Hg7S4Se3 (space group R3m); r2SCAN meta-GGA; D_calc 7.625 g/cc; average nearest-neighbor distance 2.596 Å; lattice parameter a 4.267 Å; c lattice constant 73.31 Å; mean bond length between the Hg site and its 4 nearest neighbours 2.616 Å
trigonal ZnSnF6 (space group No. 149); r2SCAN meta-GGA; D_calc 4.882 g/cc; average nearest-neighbor distance 1.984 Å; lattice parameter a 4.969 Å; c lattice constant 4.742 Å; mean bond length between the Zn site and its 6 nearest neighbours 2.027 Å
monoclinic Ta2Nb2AsP3 (space group No. 8); r2SCAN meta-GGA; D_calc 9.144 g/cc; average nearest-neighbor distance 2.542 Å; lattice parameter a 11.98 Å; unit cell dimension b 3.349 Å; c lattice constant 6.749 Å; interaxial angle β in the conventional cell 106.4 °
trigonal AuAgCl6 (space group No. 149); r2SCAN meta-GGA; D_calc 4.529 g/cc; average nearest-neighbor distance 2.409 Å; lattice parameter a 6.125 Å; c lattice constant 5.840 Å
tetragonal NiCuS2 (space group No. 115); rVV10; D_calc 4.419 g/cc; average nearest-neighbor distance 2.277 Å; lattice parameter a 3.840 Å; c lattice constant 4.749 Å; mean bond length between the Cu site and its 4 nearest neighbours 2.277 Å
tetragonal Ta2RuAlN2 (space group No. 129); DFT (PBEsol); D_calc 11.52 g/cc; average nearest-neighbor distance 2.219 Å; lattice parameter a 2.947 Å; c lattice constant 17.19 Å; Ru-site bond distance averaged over the first neighbor shell 2.114 Å
Sc3InN4 (space group P-43m); r2SCAN meta-GGA; D_calc 4.316 g/cc; average nearest-neighbor distance 2.113 Å; lattice parameter a 4.900 Å; average bond length from In to its 4 closest atoms 2.179 Å; average bond length from Sc to its 4 closest atoms 2.103 Å
orthorhombic Ti2Hf2CN3 (space group No. 44); r2SCAN meta-GGA; D_calc 9.698 g/cc; average nearest-neighbor distance 2.173 Å; lattice parameter a 4.402 Å; unit cell dimension b 4.444 Å; c lattice constant 8.871 Å; mean bond length between the Hf site and its 6 nearest neighbours 2.220 Å
orthorhombic ordered InP0.4As0.6 (space group No. 44); r2SCAN meta-GGA; D_calc 5.224 g/cc; average nearest-neighbor distance 2.586 Å; lattice parameter a 4.263 Å; unit cell dimension b 21.31 Å; c lattice constant 6.024 Å; mean bond length between the In site and its 4 nearest neighbours 2.610 Å
tetragonal CsZnTlF4 (space group No. 107); r2SCAN meta-GGA; D_calc 6.227 g/cc; average nearest-neighbor distance 2.260 Å; lattice parameter a 4.179 Å; c lattice constant 14.62 Å; mean bond length between the Zn site and its 6 nearest neighbours 2.048 Å
monoclinic NbMo3Pd8 (space group No. 12); DFT (PBEsol); D_calc 11.60 g/cc; average nearest-neighbor distance 2.712 Å; lattice parameter a 9.115 Å; unit cell dimension b 8.206 Å; c lattice constant 4.785 Å; interaxial angle β in the conventional cell 99.59 °
Ni2CuMg3 (space group P-3m1); r2SCAN meta-GGA; D_calc 4.956 g/cc; average nearest-neighbor distance 2.622 Å; lattice parameter a 4.311 Å; c lattice constant 5.284 Å; Mg-site bond distance averaged over the first neighbor shell 2.780 Å
hexagonal Nb4CuGaC2 (space group No. 187); r2SCAN meta-GGA; D_calc 7.737 g/cc; average nearest-neighbor distance 2.328 Å; lattice parameter a 3.145 Å; c lattice constant 13.26 Å; mean bond length between the Nb site and its 3 nearest neighbours 2.183 Å
PdPt2Te3Se3 (space group R3); r²SCAN+rVV10; D_calc 9.198 g/cc; average nearest-neighbor distance 2.604 Å; lattice parameter a 6.765 Å; c lattice constant 15.25 Å; average bond length from Pt to its 3 closest atoms 2.581 Å
orthorhombic VNi2 (space group No. 63); DFT (PBEsol); D_calc 8.407 g/cc; average nearest-neighbor distance 2.415 Å; lattice parameter a 7.495 Å; unit cell dimension b 4.326 Å; c lattice constant 4.102 Å; mean bond length between the Ni site and its 12 nearest neighbours 2.499 Å
monoclinic K3AlGa2Sb3H3 (space group No. 8); r2SCAN meta-GGA; D_calc 3.496 g/cc; average nearest-neighbor distance 2.173 Å; lattice parameter a 7.505 Å; unit cell dimension b 13.00 Å; c lattice constant 6.825 Å; interaxial angle β in the conventional cell 111.5 °